HSE06 gives monoclinic CaGeSe2 (Pm, #6) a computed Eg^dir of 1.073 eV.

HSE06 predicts that trigonal SrZrTeO6 (P312, #149) has a computed Eg^dir of 4.625 eV.

r²SCAN gives monoclinic CdSbP (C2, #5) (uniaxial strain ε = +0.5% along [100]) a computed Eg^dir of 1.079 eV.

HSE06 gives rhombohedral CsIF6 (R-3, #148) (+2% (10-10) biaxial strain, out-of-plane dimension fixed) a computed Eg^dir of 5.313 eV.

r²SCAN gives cubic LiCa4B3N6 (Im-3m, #229) a computed Eg^dir of 3.521 eV.

GW (G₀W₀@HSE06) gives trigonal NaLiBe2Sb2 (P-3m1, #164) (uniaxial strain ε = +1.2% along [11-20]) a computed Eg^dir of 2.290 eV.

HISS gives trigonal SrMg2H6 (P-31m, #162) a computed Eg^dir of 4.511 eV, an isotropic shear modulus μ (Hill approximation) of 23.34 GPa, an isotropic Young's modulus in the Voigt–Reuss–Hill (VRH) scheme of 58.67 GPa, a c11 of 81.69 GPa, a c12 of 25.32 GPa and a c13 of 22.81 GPa.

PBEsol gives tetragonal ZnGeP2 (P-4m2, #115) (remark: doubtful: the gap is so narrow that the bands may be crossed or inverted) a computed Eg^dir of 0.301 eV. Experiment gives ZnGeP2 (chalcopyrite, I-42d) a smallest direct gap of 2.34 eV (298 K, at Gamma).

r²SCAN gives tetragonal Al3NP2 (P-4m2, #115) (uniaxial strain ε = +1.5% along [001]) a computed Eg^dir of 0.666 eV.

PBEsol gives tetragonal Rb2ZnF4 (I4/mmm, #139) (in the unit cell of Rb2CdF4) a computed Eg^dir of 5.144 eV.

HSE06+D3 predicts that monoclinic In2TeS4 (C2/m, #12) ((001) plane strained biaxially by -1.5%) has a computed Eg^dir of 2.078 eV.

HSE06 predicts that kesterite-type Cu2ZnGeTe4 ((110) plane strained biaxially by -0.5%) has a computed Eg^dir of 0.851 eV, a strain energy of 0.444 meV per atom and an average in-plane stress (tensile positive) of -0.517 GPa.